Computed values

Calculations on GdOBr (P4/nmm) (biaxial ε$_∥$ = -1%, (001) plane) with PBE+D3(BJ) yield a lowest zone-center optical phonon frequency (negative if imaginary) of 80.75 cm⁻¹.
With DFT-PBEsol, we obtain for ordered CdS$_{0.25}$Se$_{0.5}$Te$_{0.25}$ (P3m1) a bulk modulus B$_0$ of 50 GPa.
Calculations on PbGeSSe (R3m) (on the lattice of PbSnSSe) with DFT-PBEsol (remark: without LO-TO splitting) yield a top zone-centre optical mode of 189 cm⁻¹.
Calculations on CoTiF$_6$ (Fm$\bar{3}$m) (biaxial ε$_∥$ = -3%, (001) plane) with DFT (r2SCAN) (remark: not the ground state; doubtful: the cells may be in different spin or electronic states, so their differences needn't come from the stated change) yield a lattice strain Δd/d$_0$ of the (001) planes of 1.967 %.
Calculations on Fe$_2$CoNi$_5$ (Pmmm) (biaxial ε$_∥$ = -0.8%, (100) plane) with WC yield a total magnetic moment per atom of 1.30 Bohr magnetons per atom.
Calculations on TeMoO$_6$ (P4/mbm) (at 10 GPa) with DFT (LDA) yield a calculated band gap of 0.55 eV.
With DFT-PBEsol, we obtain for ordered In$_{0.75}$Ga$_{0.25}$Se (I$\bar{4}$2m) (fixed In$_3$GaTe$_4$ cell) a calculated minimum direct band gap of 0.173 eV.
Calculations on inverse spinel Mg2SnO4 (Imma) with DFT-PBEsol yield a ρ$_{calc}$ of 4.728 g/cc, an avg. NN distance r$_{NN}$ of 2.023 Å, a lattice parameter a of 6.056 Å, a length of lattice vector b of 6.226 Å, a c-axis lattice parameter of 8.619 Å and a Sn-site bond length averaged over the 6 nearest neighbours of 2.080 Å. When Mg2SnO4 (Fd-3m) is measured, the density is 4.74 g/cm³.